* B at the Σ13 (510) symmetric tilt boundary with a [001] tilt axis in bcc tungsten, interstitial, 1.3 solute atoms/nm²: PBEsol + SOC + Landauer transport (remark: the same calculation in r2SCAN missed its lab check on pure metals' clean boundaries; may not be converged) excess specific resistance relative to the clean boundary -0.059 fΩ m², specific resistance (resistance × area) 0.883 fΩ m², 1 − T̄ (T̄ = mean electron transmission probability) 41.8 %, Landauer G/A 0.4732 ×10¹⁵ S/m²
* Ag at the Σ13 (431) symmetric tilt boundary with a [-111] tilt axis in bcc molybdenum, taking the place of molybdenum atoms, 0.99 solute atoms per square nanometre: PBEsol + Landauer transport (remark: the same calculation in r2SCAN missed its lab check on pure metals' clean boundaries; may not be converged) excess specific resistance relative to the clean boundary 0.044 fΩ m², specific resistance (resistance × area) 0.815 fΩ m², 1 − T̄ (T̄ = mean electron transmission probability) 50.0 %, Landauer G/A 0.6138 ×10¹⁵ S/m²
* Sn guest atoms at the symmetric (11-23)[1-100] tilt boundary of hcp Ru, taking the place of ruthenium atoms, 1.21 solute atoms per square nanometre: PBEsol + Landauer transport (remark: the same calculation in r2SCAN missed its lab check on pure metals' clean boundaries; may not be converged) excess specific resistance relative to the clean boundary 0.003 fΩ m², specific resistance (resistance × area) 0.650 fΩ m², 1 − T̄ (T̄ = mean electron transmission probability) 52.9 %, Landauer G/A 0.8138 ×10¹⁵ S/m²
* Mo-decorated Σ3(111)/[1-10] coherent twin GB in fcc-Rh, taking the place of rhodium atoms, 1.33 solute atoms per square nanometre: r2SCAN + Landauer transport (remark: this method missed its lab check on pure metals' clean boundaries; may not be converged) excess specific resistance relative to the clean boundary 0.0568 fΩ m², specific resistance (resistance × area) 0.130 fΩ m², 1 − T̄ (T̄ = mean electron transmission probability) 22.4 %, Landauer G/A 1.716 ×10¹⁵ S/m²